1. tetragonal Ti3Se2 [I4/mmm], free-standing 2D crystal, 2 monolayers: rVV10 work function φ 4.42 eV
2. (100)-oriented monoclinic Ni5RhTi6 surface [C2/m], 19.1 Å thick film: PBEsol work function φ 4.02 eV
3. (010)-oriented monoclinic Y6N5F surface [C2/m], 10.3 Å thick film: AM05 work function φ 2.11 eV
4. (11-20)-oriented trigonal BiSnAu surface [P3m1], 6.3 Å thick film: HSE06 work function φ 4.36 eV
5. (11-20)-oriented hexagonal Sn2V surface [P6_422], 11.3 Å thick film: PBEsol (remark: doubtful) work function φ 4.10 eV
6. (101)-oriented tetragonal SnTiZr surface [P4/nmm], 10.6 Å thick film: HSE06 work function φ 2.78 eV
7. (100)-oriented tetragonal InAg8 surface [I4/mmm], 17.3 Å thick film: vdW-DF2 work function φ 4.25 eV
8. monoclinic WNbS2Se2 [C2/m], free-standing 2D crystal, layer count 1: HSE06+D3(BJ) (remark: doubtful) work function φ 5.83 eV
9. (110)-oriented tetragonal Al4RuSc5 surface [P4/mmm], 7.0 Å thick film: LDA work function φ 3.73 eV
10. (010)-oriented orthorhombic PdHfSi2 surface [Pmc2_1], 13.9 Å thick film: EV93 work function φ 3.06 eV
11. (101)-oriented tetragonal AlNiNO surface [P4/nmm], 12.5 Å thick film: HSE06 work function φ 4.10 eV
12. YHfIr2 [P4/mmm], (110) surface, 9.1 Å film: vdW-DF2 work function φ 4.21 eV
13. (11-20)-oriented trigonal Pd2ZrO6 surface [P-31m], 7.6 Å thick film: PBEsol work function φ 6.50 eV
14. (0001)-oriented rhombohedral Cr3N2 surface [R-3c], 4.7 Å thick film: vdW-DF-C09 work function φ 5.63 eV
15. CuAuYMg, (110) thin film, approximately 7 Å thick, with Pd on the outermost Au sites: PBEsol (remark: doubtful) work function φ 3.39 eV
16. (100)-oriented tetragonal Ag8Au surface [I4/mmm], 8.6 Å thick film: PBEsol work function φ 4.27 eV
17. (10-11)-oriented hexagonal Fe6YSi6 surface [P6/mmm], 3.7 Å thick film: r²SCAN+rVV10 work function φ 4.68 eV
18. (010)-oriented monoclinic Bi4Sc2Ba3 surface [C2/m], 7.4 Å thick film: PBEsol work function φ 3.47 eV
19. (010)-oriented monoclinic RuSc2GeSi surface [C2/m], 8.1 Å thick film: PBEsol work function φ 4.04 eV
20. (11-20)-oriented hexagonal GaRhLa surface [P6_3/mmc], 4.4 Å thick film: HSE06 work function φ 2.87 eV
21. (100)-oriented tetragonal Zn2Rh2Sr surface [I4/mmm], 6.4 Å thick film: PBEsol work function φ 4.08 eV
22. TaMoFe4, (10-10) film, about 8 Å thick: v2-sregTM (remark: doubtful) work function φ 4.49 eV
23. (10-11)-oriented rhombohedral Zn2Cu2PdTi2 surface [R-3m], 3.6 Å thick film: r2SCAN (remark: doubtful) work function φ 3.68 eV
24. (010)-oriented orthorhombic PtLaMg2 surface [Cmcm], 15.5 Å thick film: r²SCAN+SOC work function φ 2.64 eV
25. Ir2In3, (0001) film, about 11 Å thick, with Cd for the outermost In: PBEsol work function φ 3.97 eV
26. ZrAuCu [P-6m2], (11-20) surface, 8.9 Å film: r²SCAN+SOC work function φ 4.34 eV
27. (010)-oriented monoclinic PdIrSi2 surface [P2_1/m], 5.3 Å thick film: r2SCAN work function φ 4.92 eV
28. (11-20)-oriented rhombohedral AuPd2Pt surface [R-3m], 11.1 Å thick film: HSE12s work function φ 4.90 eV
29. HfNiAs2, (001) thin film, film thickness ~13 Å, plane indexed on the ordered lattice, Sb replacing the outermost As atoms: r2SCAN work function φ 4.51 eV
30. NiCaPN, (100) thin film, film thickness ~7 Å, plane indexed on the ordered lattice, Pb replacing the outermost Ca atoms: PBEsol work function φ 3.56 eV
31. (110)-oriented cubic SnInCu surface [F-43m], 13.4 Å thick film: PBEsol work function φ 4.32 eV
32. (001)-oriented tetragonal Hf5C4N surface [I4/m], 9.2 Å thick film: HSE03 work function φ 3.48 eV